DFT results

a-InGaZnO$_4$ cooled at a rate of 3 × 10¹² K/s, Ga atom (bonded to 4 O; 2.99 Å from the defect) at an O vacancy holding one H (charge -1; as H on metal; the missing O was bonded to 2 In and 1 Zn; nearest metals In at 1.8 Å, In at 1.8 Å, Zn at 2.0 Å, Ga at 3.0 Å and Ga at 3.4 Å) / LAK on r2SCAN geometries (remark: such values missed their lab check; a learned potential made the glass; metals trap two of the electrons, and in HSE06 such forms are almost never as stable as charge +1; the sign means little, as η is near 1) / ⁷¹Ga quadrupole coupling C_Q (eQV_zz/h) 17.0 MHz
amorphous indium gallium oxide with an atomic In:Ga ratio of 1:5, Ga atom (bonded to 4 O at 1.82 to 1.88 Å) (the highest in coupling of 3 such), defect-free, quenched sample 1 / r2SCAN with semicore states (remark: such values missed their lab check; a learned potential made the glass) / ⁷¹Ga quadrupole coupling C_Q (eQV_zz/h) -9.6 MHz
amorphous In-Ga-Zn oxide (In:Ga:Zn = 1:3:2), Ga atom (bonded to 4 O; to 5 O without the defect; 3.59 Å from the defect) at an O vacancy (charge 0; the missing O was bonded to 3 Ga; nearest metals Ga at 1.4 Å, Ga at 1.7 Å, Ga at 1.9 Å, Zn at 3.5 Å and Zn at 3.5 Å) / HSE06 on r2SCAN geometries (remark: such values missed their lab check; a learned potential made the glass) / ⁷¹Ga quadrupole coupling C_Q (eQV_zz/h) 24.8 MHz
a-In–Ga–Zn–O with cation ratio In:Ga:Zn = 4:2:3, Ga atom (bonded to 5 O at 1.89 to 2.10 Å), defect-free, quenched sample 5 / r2SCAN (remark: such values missed their lab check; a learned potential made the glass; the sign means little, as η is near 1) / ⁷¹Ga quadrupole coupling C_Q (eQV_zz/h) 8.6 MHz / EFG asymmetry parameter η 0.96
Ga$_2$O$_3$ in the amorphous state, Ga atom (bonded to 6 O at 1.91 to 2.30 Å), defect-free, quenched sample 3 / r2SCAN (remark: such values missed their lab check; a learned potential made the glass) / ⁷¹Ga quadrupole coupling C_Q (eQV_zz/h) 20.6 MHz / EFG asymmetry parameter η 0.78
amorphous In-Ga-Zn oxide (In:Ga:Zn = 1:2:1), Ga atom (bonded to 4 O; 3.91 Å from the defect) at interstitial H (charge -1; as H on metal; nearest metals Zn at 1.6 Å, Ga at 1.8 Å, In at 3.1 Å, Ga at 3.2 Å and Ga at 3.2 Å) / r2SCAN (remark: such values missed their lab check; a learned potential made the glass; usually not the lowest form at this charge) / ⁷¹Ga quadrupole coupling C_Q (eQV_zz/h) 15.8 MHz / EFG asymmetry parameter η 0.86
a-In–Ga–Zn–O with cation ratio In:Ga:Zn = 2:1:1, Ga atom (neighbours O at 1.83, 1.87 and 1.92 Å; H at 1.60 Å; nearest metal In at 2.97 Å; 1.6 Å from the defect) at an O vacancy holding one H (charge +1; as H on metal; the missing O was bonded to 1 In, 1 Ga and 1 Zn; nearest metals Ga at 1.8 Å, In at 2.3 Å, Zn at 2.6 Å, Ga at 3.3 Å and Zn at 3.5 Å) / LAK on r2SCAN geometries (remark: such values missed their lab check; a learned potential made the glass) / ⁷¹Ga quadrupole coupling C_Q (eQV_zz/h) 21.5 MHz / EFG asymmetry parameter η 0.48
amorphous In-Ga oxide (In:Ga = 3:1), Ga atom (neighbours O at 1.86, 1.92, 1.94, 1.98 and 2.04 Å; nearest metal In at 3.07 Å; 2.44 Å from the defect) at interstitial H (charge +1; as a hydroxyl; nearest metals Ga at 2.4 Å, In at 2.5 Å, Ga at 2.5 Å, In at 2.5 Å and In at 2.6 Å) / r2SCAN (remark: such values missed their lab check; a learned potential made the glass; the structure isn't a minimum in HSE06) / ⁷¹Ga quadrupole coupling C_Q (eQV_zz/h) 20.1 MHz / EFG asymmetry parameter η 0.82